Calculated properties

Formula	System	Method	Remark	ΔE<sub>TS</sub> relative to the clean surface (gas-phase reference for both) [eV]
reaction RuCp2* → Ru(Cp)* + (Cp)* on Ru(10-15) precovered with 11.8 H per nm²	1.69 nm² cell	optB88-vdW//rev-vdW-DF2	the same calculation in rev-vdW-DF2 missed its lab check on clean surfaces' barriers; it binds differently on the clean surface	1.18
reaction MoH2Cp2* → MoH2(Cp)* + (Cp)* on Mo(110) precovered with 1.1 (Cp) per nm²	1.75 nm² cell	r2SCAN+rVV10//rev-vdW-DF2	the same calculation in rev-vdW-DF2 missed its lab check on clean surfaces' barriers; the clean surface was searched harder than the layer	0.23
adsorbed CH<sub>3</sub>CH<sub>2</sub>OH → adsorbed CH<sub>3</sub>CH<sub>2</sub>O + adsorbed H on Ir(111) bearing 2.5 Me-amd ligands per nm²	1.61 nm² cell, Me-amd: N,N'-dimethylacetamidinate	RPBE//rev-vdW-DF2	it binds differently on the clean surface; the clean surface's cell may differ in width	0.20
AlCl3* dissociation to AlCl2* + Cl* on the (100) face of Al-terminated RuAl carrying 1.9 PF3 per nm²	1.07 nm² cell	rev-vdW-DF2	this method missed its lab check on clean surfaces' barriers; the clean surface's value is doubtful	0.00